{"compound": "Hf15RuO32", "space_group": "P1", "method": "r²SCAN", "remark": "the magnetic order is undecided", "largest atom-resolved magnetic moment [μ_B]": 1.12, "Js [T]": 0.04, "min(E_non-FM) − EFM [meV per magnetic atom]": 0.0}
{"compound": "RaV4O8", "space_group": "C2/m", "method": "r²SCAN+U", "remark": "the magnetic order is undecided", "magnetization M [μB/atom]": 0.46}
{"compound": "WRu7", "space_group": "P-6m2", "system": "(20-21) surface", "method": "r²SCAN", "E_surf [J/m^2]": 3.18}
{"compound": "AuSi15C16", "space_group": "I-43m", "method": "HSE", "calculated bandgap [eV]": 1.04}
{"compound": "X1-lanthanum oxyorthosilicate", "method": "r²SCAN+rVV10", "enthalpy of formation [eV/atom]": -3.65}
{"compound": "Zr2Cu2Si3", "space_group": "Cmcm", "method": "r²SCAN", "magnetization M [μB/atom]": 0.00}
{"compound": "Sr2CuSi", "space_group": "R3m", "method": "r²SCAN", "cell volume per atom [Å^3/atom]": 31.7}
{"compound": "Hf2V2C3", "space_group": "C2/m", "system": "(001) surface plane", "method": "r²SCAN", "E_surf [J/m^2]": 2.45}